At the PET-OMat-S (machine-learned potential) level, Mg$_2$Sc$_2$MoWO$_8$ [No. 12] (remark: not the ground state; doubtful: it relaxed to a cell whose proportions differ from the given one's by over 8%; without LO-TO splitting) shows a maximum zone-center phonon frequency (no LO-TO splitting) of 584 cm-1.
At the HSE06 hybrid DFT level, LiPtIn$_2$ [No. 225] shows a mean atomic volume of 17.4 Å^3/atom.